HSE06 ΔSCF on r2SCAN+rVV10 geometries predicts that a surface O atom (bonded to 2 Hf, and to Si of the adsorbate; 0.1 Å above the adsorbate-free surface's top heavy atom) beside reacted SiMe3Cl (split into C3H9Si (on O) and Cl (on Hf)) on clean m-HfO2(001) (coverage 0.95 × 10¹⁴ cm⁻²) (remark: its lab check passed, but had no case like this; the surface is metastable, as it has a lower form; other products may be lower) has an O 1s BE (vs. E_vac of the adsorbate-free surface, one-point calibration to experiment) of 536.71 eV and an O 1s chemical shift referenced to the substrate's own O 1s line of 0.67 eV.

DD-r2SCAN predicts that Si at the Ga position paired with a Ga vacancy in monoclinic IGZO (P2/m) (cation-ordered phase, lowest-total-energy configuration at each defect charge) (remark: not checked against measurements) has a relaxation volume of the defect with charge -2, electron chemical potential at the VBM of 1.3 Å^3, a V_rel (q = -2, E_F = CBM) of -6.1 Å^3, a change in formation energy per unit tensile biaxial strain in the (001) plane for charge state -2 with the Fermi level at the valence band maximum of -120 meV/% and a formation energy strain slope, uniaxial tension ∥ [100], q = -2, E_F − E_VBM = 0 of 14 meV/%.

rev-vdW-DF2//r2SCAN+rVV10 predicts that the etch step (*O)3Si(OH) + HF(g) → (*O)2SiF(OH) + *OH (HF breaking the Si-O back bond, with a neighbouring group of the surface as the proton's relay) on amorphous SiO2 terminated with free OH groups at 1.4 per nm² (Si site, reactant r(Si-O) = 1.62, 1.63, 1.65, 1.66 Å, rupture of the 1.63 Å bond, A_cell = 1.45 nm²) (remark: not checked against measurements; one patch of a glass that a learned potential made; one site of one small amorphous model; other bonds change too; the surface is metastable, as it has a lower form) has a ΔE_rxn from isolated reactants to product of -1.24 eV.

r2SCAN+rVV10 predicts that a free-standing brookite TiO2 nanosheet with (001) faces and 6 cation layers (indexing cell: 9.2 × 5.4 × 5.1 Å, in-plane lattice: relaxed, reference area: as cut, surfaces: bare) (remark: not checked against measurements) has an average Bader charge per cation in cation layer 1 from each surface, both sides averaged of 2.24 e, an average Bader charge per cation in cation layer 2 from each surface, both sides averaged of 2.33 e and an average Bader charge per cation in cation layer 3 from each surface, both sides averaged of 2.35 e.

r²SCAN gives an In atom (bonded to 6 O at 2.11 to 2.36 Å) in non-crystalline In–Ga–Zn oxide with [In]:[Ga]:[Zn] = 3:1:1 (defect-free quenched configuration #1) (remark: such values missed their lab check, which had only other elements; a learned potential made the glass) an indium-115 quadrupolar coupling C_Q of 171 MHz and an asymmetry parameter of the nuclear quadrupole interaction of 0.83.

r²SCAN gives an O atom (bonded to 2 Ga; 3.11 Å from the defect) at interstitial H (charge +1; as a hydroxyl; nearest metals Ga at 2.3 Å, Ga at 2.4 Å, Zn at 2.4 Å, Ga at 2.7 Å and Ga at 2.8 Å) in amorphous Ga-Zn-O with Ga:Zn = 5:1 (remark: such values missed their lab check; a learned potential made the glass; the sign means little, as η is near 1) a nuclear quadrupole coupling constant C_Q of ¹⁷O of -4.85 MHz and an asymmetry parameter of the nuclear quadrupole interaction of 0.96.

r2SCAN ΔSCF predicts that an O atom (bonded to 3 Hf at 2.04 to 2.13 Å; 2.6 Å from the defect's centre; 4.3 Å into the monoclinic HfO2(010) from the electrode's outer plane) at F on O's site (2.1 Å into the monoclinic HfO2(010) from the electrode's outer plane) in a stack of TiN(001)–monoclinic HfO2(010)–TiN(001) sandwich structure (remark: atoms' shifts narrowly missed their lab check; one small model of the interface; the stack has a lower, rebuilt form; includes a wider rearrangement of the stack; atoms move off their sites; the shift's zero is unsure by a few tenths of an eV) has a ΔE_B(O 1s) with respect to the mean E_B 3 to 5.5 Å from the metal in monoclinic HfO2(010) without the defect of 0.19 eV.

HSE06 (partly with r2SCAN force constants) + T-matrix and Boltzmann transport gives C on In's site in zinc-blende InP (F-43m) (charge +1, no free-carrier scattering, 1e20 defects/cm³) (remark: the same calculation in r2SCAN missed its lab check on dopants that give free carriers; the defect's scattering is probably a little low) a LTC at 300 K with the defect modelled solely by changes in interatomic force constants of 32.3 W/m·K.

RPBE + defect scattering theory predicts that off-center C on Al's site in Zr4Al3 (P6/mmm) (remark: not checked against measurements; another form has nearly the same energy) has an average residual resistivity per at.% over crystal directions, dilute limit of 15.8 μΩ cm per at.%.

rev-vdW-DF2//r2SCAN+rVV10 gives the etch step H2O2(g) → H2O (near the surface, with no covalent bond to it) + O (on the site's own Si and its neighbour Ge), with the surface's Si-Ge (the named bond) parted (the first reaction of H2O2 near the Si-Ge dimer bond of (*Ge)2(*GeH)SiH; Ge in place of three of the site's Si neighbours) on Si(100)-(2×1), with one H on each dimer atom (1.18 nm² cell) (remark: not checked against measurements) an adsorption energy before reaction (negative if bound) of -0.21 eV and a reaction energy referenced to the separated reactants of -4.47 eV.

rev-vdW-DF2//r2SCAN+rVV10 gives tricarbonyl(trimethylenemethane)ruthenium adsorbed on a full inhibitor layer of benzenethiol (bound by PhSH → C6H5S* + ½ H2; 2.8 per nm²), less one molecule per cell, on TiN (100), bare (in-plane cell area 1.78 nm²) (remark: not checked against measurements; its electronic state is in doubt) a molecular ΔE_ads (negative for binding) of -0.87 eV.

HSE06 + Boltzmann transport with a constant relaxation time gives FeB-type YPt (Pnma) (r2SCAN structure, axes b < c < a) (remark: the same calculation in r2SCAN missed its lab check on Hall coefficients for a constant mean free path; a component's sign depends on the scattering that is assumed) an ordinary Hall effect (OHE) coefficient in a weak a-axis magnetic field at 295 K (negative for electrons) of 1.82 ×10⁻¹⁰ m³/C, an ordinary low-field Hall coefficient R_H for B ∥ b at 295 K (negative for electrons) of -0.461 ×10⁻¹⁰ m³/C, a low-field ordinary Hall coefficient R_H at 295 K for B ∥ c of 1.14 ×10⁻¹⁰ m³/C and an orientationally averaged weak-field ordinary Hall coefficient at 295 K of 0.833 ×10⁻¹⁰ m³/C.

transition-state theory on rev-vdW-DF2//r2SCAN+rVV10 predicts that the reaction N-H* + HfI4 → N-HfI3* + HI at a full inhibitor layer of butanal (bound by butanal → C4H8O*; 0.9 per nm²) on amorphous Si3N4 with 4.3 NH2 and 4.3 NH per 100 Å² of surface (supercell area 1.16 nm², p_gas = 10 Pa) (remark: not checked against measurements; its edge-sharing tetrahedra may be unusually reactive; one patch of a glass that a learned potential made; the slab has a lower form; with estimated vibrations) has an activation energy of the reaction from the adsorbed state, from the local Arrhenius slope at 250 °C of 0.45 eV, a log10[k(250 °C)/s⁻¹] for the adsorbed precursor state reacting of 8.8 and a base-10 logarithm of the reactive sticking coefficient, 250 °C of 0.0.

ωB97M-V with measured sublimation enthalpies gives the reaction Rh(CH2CHCHCH2)Cp(g) + 5/11 (CH3)3CNH2(g) → Rh(s) + 57/22 CH2CHCHCH2(g) + 5/11 HCN(g) (remark: this method missed its lab check) a ΔH_298K for the reaction of 1.29 eV.

ωB97M-V//ωB97X-D3(BJ) gives gaseous WF5(OSiMe3) (name: pentafluoro(trimethylsiloxo)tungsten) a W 5d character of the excess-electron orbital in the relaxed anion of 66 %, a F 2p character of the excess-electron orbital in the relaxed anion of 27 %, a fraction of the relaxed anion's excess-electron orbital outside the occupied free-atom shells of 7 % and an excess-electron orbital RMS radius (optimised anion) of 1.3 Å.

optB88-vdW//rev-vdW-DF2 predicts that decomposition of adsorbed Si(CH3)3 to adsorbed Si(CH3)2 and adsorbed CH3 on the Ir(111) surface (remark: not checked against measurements) has an energy change of the surface reaction, each species adsorbed on its own of -0.41 eV.

r2SCAN+rVV10 with its own Born charges and ε∞ predicts that (La + Ta)-doped rutile TiO2 (8-f.u. cell, Ti sites substituted with 1 La and 1 Ta) (most stable configuration found, fully relaxed cell, P1 symmetry, parent rutile axes a ≤ b, monodomain response at 0 K and fixed strain) (remark: this method missed its lab check; the rutile cell is partly reconstructed; the cell is polar, so this may be a frozen ferroelectric's response; undoped rutile TiO2 comes out much too soft) has an a-axis static dielectric constant of 32.7, a static κ along the b axis of 29.3 and a static dielectric constant along c of 48.0.

r2SCAN+rVV10 gives Re adatom on free-standing graphene with a F-passivated six-atom pore (one ring missing), one F on each of the 6 rim atoms (remark: not checked against measurements; a trap on the path costs more to leave) a through-sheet diffusion barrier from where the atom lands of 1.17 eV.

DD-RSH-CAM gives S at the P position in zinc-blende aluminum phosphide (F-43m) (remark: a further charge may be stable; this method missed its lab check) an upper limit of the stable charge-state range of 1 e and a lowest value of q among the stable charge states of 0.00 e.

HSE06 on r2SCAN geometries predicts that an In atom (bonded to 6 O at 2.11 to 2.26 Å) in non-crystalline In–Ga–Zn oxide with [In]:[Ga]:[Zn] = 5:1:3 (defect-free quenched configuration #1) (remark: such values missed their lab check, which had only other elements; a learned potential made the glass) has an indium-115 quadrupolar coupling C_Q of 70 MHz.

transition-state theory on rev-vdW-DF2 on r2SCAN+rVV10 geometries predicts that one H2 molecule in amorphous Si40O70 (SiOₓ, x = 1.75) (remark: not checked against measurements; the glass is a bond-switching model; uncertain by an order of magnitude or more; a real film may be far more permeable) has a log10 permeability in mol/(m s Pa) at 25 °C (dilute-gas limit, median of 5 cells) of -22.1, a log10 permeability in mol/(m s Pa) at 200 °C (dilute-gas limit, median of 5 cells) of -18.7, a log10 permeability in mol/(m s Pa) at 400 °C (dilute-gas limit, median of 5 cells) of -16.9 and a log10 permeability in mol/(m s Pa) at 900 °C (dilute-gas limit, median of 5 cells) of -15.0.

r2SCAN+rVV10 predicts that a surface Al atom (bonded to 3 O, and to F of the adsorbate; 0.4 Å above the adsorbate-free surface's top heavy atom; one of 2 alike) beside reacted NF3 (split into NO (with O from the slab, with no bond to the surface) and 3 × F (on Al)) on clean α-Al2O3(0001) (coverage 0.73 × 10¹⁴ cm⁻²) (remark: other products may be lower) has a minimum Al–O bond length of 1.74 Å, an Al-O bond length (max) of 1.79 Å and a substrate–adsorbate bond distance d(Al–F) of 1.70 Å.

HSE predicts that a Si dangling bond (backed by three O) with added Br near the interface of SiO2 on Si(001) (z = 3.1 Å into amorphous SiO2, with z = 0 at interface 1) (remark: one site in one model; shallow levels aren't counted; a lower structure may be missing) has a most stable charge state over the full Si bandgap of 0.00 e.

LDA gives perovskite SrTiO3 with 1 Ga for Ti and 1 Nb for Ti in 4 formula units (lowest arrangement found, stress-free, space group P4/m, pseudocubic axes a ≤ b ≤ c) (remark: the same calculation in r2SCAN+rVV10 missed its lab check; functionals disagree on whether it's polar; omits the quantum motion that keeps real SrTiO3 non-polar) a frequency of the a-polarised soft phonon of 95 cm⁻¹, a frequency of the b-polarised soft phonon of 95 cm⁻¹, a soft phonon frequency for polarization along c of 59 cm⁻¹, a Δε_soft/ε_ion along a of 0.57, a ratio of the soft-mode dielectric strength to the ionic permittivity along b of 0.57 and a relative weight of the soft mode in the phonon part of the permittivity (E ∥ c) of 0.94.